[r2SCAN] PrAg2Si2 (I4/mmm): mean ε2 over 800–2500 nm (interband only, no Drude term) = 24
[r2SCAN] Mg3Ag (P63cm): calculated VBM–CBM gap = 0.00 eV; vs measured: Mg3Ag (phase not stated): band gap 0 eV (metallic, no gap)
[r²SCAN+rVV10 shifted to the HSE06 gap] (N2H5)2(C2N8) (P-1): absorption threshold for vertical transitions at α = 1 μm⁻¹ = 5.50 eV, calculated onset–gap separation (E_onset − E_gap) = 0.00 eV, absorption threshold for vertical transitions at α = 10 μm⁻¹ = 5.57 eV, absorption coefficient at 589 nm from direct transitions = 0.00 per μm, ideal solar conversion efficiency of a 0.5 micron thick PV cell without phonon-assisted absorption = 0.0 %
[r²SCAN+U+rVV10 shifted to the HSE06 gap] CaCo2Mn4O12 (C2): refractive index n for 589 nm light polarised normal to (001) = 2.14, b-axis refractive index at 589 nm = 2.55, a-axis refractive index at 589 nm = 2.57
[r²SCAN shifted to the HSE06 gap] barium aluminosilicate (BaAl2Si2O8) (P-3): absorption threshold for vertical transitions at α = 1 μm⁻¹ = 7.32 eV, calculated onset–gap separation (E_onset − E_gap) = 0.61 eV, absorption threshold for vertical transitions at α = 10 μm⁻¹ = 8.25 eV, absorption coefficient at 589 nm from direct transitions = 0.00 per μm, ideal solar conversion efficiency of a 0.5 micron thick PV cell without phonon-assisted absorption = 0.0 %
[r2SCAN] TiV5Mn6 (Cmmm): volume per atom = 13.2 Å3/atom
[HSE06] Tl2HfBr4Cl2 (C2/m): calculated VBM–CBM gap = 4.14 eV
[r2SCAN] Ba3Pd3Zn8 (Immm): volume per atom = 22.1 Å3/atom
[r2SCAN] La2Fe3Al9 (C2/c): calculated VBM–CBM gap = 0.00 eV
[r2SCAN] YSc5Pd6 (Cmmm): elastic constant C11 = 169 GPa, elastic constant C12 = 87.6 GPa, elastic constant C13 = 92.8 GPa, elastic constant C22 = 164 GPa, elastic constant C23 = 91.4 GPa, elastic constant C33 = 161 GPa
[r²SCAN+rVV10] CsHgBr (Fmmm): calculated smallest valence-to-conduction band separation at the same k-point = 2.20 eV, calculated E_g (with SOC) = 0.92 eV
[r²SCAN+rVV10] Cs4CdP2 (R-3m): valence-band hole effective mass within the ab plane = 1.6 m_0, m_h* along c = 1.4 m_0
[r2SCAN] Ti3GeC (Cmcm): C 2p orbital occupancy per atom = 3.4, occupied C 2p band centre relative to E_F = -3.49 eV
[r2SCAN] Ca2RhGa2 (C2/m): unscreened free-electron (Drude) plasma energy = 3.06 eV, minimum unscreened plasma energy over polarizations = 1.95 eV, position of the lowest plasmon resonance = 12.65 eV, −ε_1/ε_2 at 633 nm = 0.31, total solar absorptance of an opaque surface = 41 %, daylight transmission at 10 nm thickness = 32 %
[r²SCAN+U] Rb2Co(SO4)2·6H2O (P21/c): formation enthalpy = -1.43 eV atom⁻¹
[r²SCAN+U] Ca3Fe7Si6O24 (P1): saturation magnetization = 0.14 T